HISS run on scandium nitride (Sc₂N) (P6₃mc, hexagonal), (112̄0) facet, 9.6 Å thin film finished: calculated bandgap energy = 0.00 eV
r²SCAN run on titanium vanadium molybdenum oxide (TiV₂MoO₁₀) (P4, tetragonal), neutral vacant vanadium site (Va_V), 28 atoms per supercell (remark: doubtful: differences from other cells or methods may come from unequal k-meshes, smearings or other settings) finished: highest spin moment of any atom = 0.417 μ_B
HSE06 run on Sn₅Ge₅Si₆ (P1, triclinic), neutral vacant tin site (Va_Sn) (site 3 of 5), 32-atom supercell, elemental reference states (remark: doubtful: it includes the strain energy of another functional's geometry) finished: E_f = 2.08 eV
mTASK run on W6Ag (R-3), (10-10) surface, 3.4 Å film finished: density of states within about 0.2 eV of the Fermi energy = 0.789 states/eV per atom
PBEsol run on zinc hafnium oxide (Zn₂HfO₄) (Imma, orthorhombic), neutral vacant zinc site (Va_Zn) (4-fold site), 28 atoms per supercell (remark: doubtful: the moment doesn't fit the electron count, so bands are partly filled on this k-mesh) finished: total magnetization of the cell = 1.554 μ_B, highest spin moment of any atom = 0.381 μ_B
LDA run on Li4ZnN2 (R-3m), (11-20) surface, 3.6 Å film finished: EA = 2.02 eV
PBEsol run on intermetallic Ni₂CuAl₄ (C2/m, monoclinic), palladium-for-nickel substitution (Pd_Ni) (site 2 of 2), Pd doping level: 12.5% finished: unit-cell edge length a = 4.088 Å, unit-cell edge length b = 4.092 Å, c = 22.14 Å, avg. dopant–NN distance (8 neighbors) = 2.552 Å, ΔV/V (per-atom volumes) = 1.456 %
BEEF-vdW run on intermetallic Ca₂Pt₂In(100) surface (C2/c, monoclinic), 19.3 Å thin film finished: work function φ = 3.46 eV
r²SCAN run on barium cadmium hydride (Ba₂CdH₆) (I4/mmm, tetragonal), neutral vacant hydrogen site (Va_H) (12-fold site), 45 atoms per supercell finished: total magnetization of the cell = 1 μ_B, highest spin moment of any atom = 0.037 μ_B
PET-OMat-S (machine-learned potential) run on Al₃B₅N₅P₃ (Cm, monoclinic), neutral vacant boron site (Va_B) (site 1 of 5), 32-atom supercell, elemental reference states (remark: doubtful: it includes the strain energy of another functional's geometry) finished: E_f = 3.59 eV
r²SCAN run on intermetallic TiNiCu₂, thin film exposing the (001) face, thickness ≈ 10 Å, indexed as {001} in the underlying tetragonal cell finished: work function φ = 4.73 eV
mBEEF run on intermetallic Hf₂CuGa(110) surface (Fm3̄m, cubic), 9.2 Å thin film (remark: doubtful: it includes the strain energy of another functional's geometry) finished: surface formation energy = 1.75 J m⁻²
PBEsol run on intermetallic SrPtAl₆ (P4/mmm, tetragonal), palladium-for-platinum substitution (Pd_Pt), sublattice concentration 1/4 finished: density of states within about 0.4 eV of the Fermi energy = 0.296 states/eV per atom
EAM (force field) run on intermetallic Pd₄Au₅(001) surface (Immm, orthorhombic), 11.9 Å thin film finished: surface formation energy = 1.35 J m⁻²
vdW-DF3-opt1 run on Cs2AgPbBr6 (I4/m) finished: cell volume per atom = 34.5 Å³ per atom
r²SCAN run on Nb7Mo (P4/mmm), neutral Nb vacancy (site 3 of 4), 32-atom cell, Nb-rich finished: E_f = 2.93 eV